Computed values

Formula & Symmetry & Theory & Average electron effective mass [m_e] \\
\hline
CsCaP & P4/nmm & PBEsol & 0.52 \\
Zn$_2$Cd$_3$Te$_5$ & I$\bar{4}$m2 & AK13 & 0.17 \\